DFT (r2SCAN) run on LaZnGe (P-6m2) finished: magnitude of C_Q(Zn) = 5.68 MHz, highest Zn NQR frequency = 1.70 MHz, electric field gradient (EFG) V_zz at germanium nuclei = -3.36 ×10²¹ V/m², EFG asymmetry parameter η at the Ge site = 0.00, magnitude of C_Q(Ge) = 15.9 MHz, highest Ge NQR frequency = 2.66 MHz
DFT (r2SCAN) run on FeSn2 (#225) finished: wavelength of the dip in reflectivity = 560 nm, reflectivity at the dip = 56 %
DFT (r2SCAN) run on La2PdZn3 (#69) finished: volume-normalised absorption cross-section of a small spherical particle in water over 400–700 nm = 29 μm²/μm³, volume-normalised absorption cross-section of a small spherical particle in water over 700–1350 nm = 3.8 μm²/μm³
DFT (r2SCAN) run on CuAu4ZnAl2 (R-3m) finished: average volume per atom = 15.4 Å³/atom